* MgGa₂Te₃Se (P1, No. 1): r2SCAN+rVV10 bulk modulus 34 GPa
* magnesium cobalt boride Mg₂CoB₆ (Pbam, No. 55): r2SCAN bulk modulus 189 GPa
* NbCrSi (P-62m): r2SCAN bulk modulus 174 GPa
* LT-Li₆PS₅I: r2SCAN bulk modulus 29 GPa
* lanthanum gallium aluminum oxide La₈GaAl₇O₂₄ (Pm-3m, No. 221): r2SCAN bulk modulus 211 GPa
* lanthanum tungsten oxide La₅W₂O₁₂ (C2/m, No. 12): r2SCAN+U bulk modulus 150 GPa
* Ca₄Te₃S (P2/c, No. 13): r2SCAN+rVV10 bulk modulus 46 GPa
* Ca-Mn-Ir-Ga compound Ca₂MnIr₃Ga₄ (P-4m2, No. 115): r2SCAN bulk modulus 112 GPa
* manganese cobalt aluminum germanide Mn₄Co₈Al₃Ge (R-3m, No. 166): r2SCAN bulk modulus 200 GPa
* Sr-Sc-Pd-Al compound SrScPd₂Al₄ (Amm2, No. 38): r2SCAN bulk modulus 72 GPa
* Sc3HfSn2C2 (P3m1): r2SCAN bulk modulus 111 GPa
* lanthanum nickel germanide LaNi₃Ge₂ (P6₃/mmc, No. 194): r2SCAN bulk modulus 126 GPa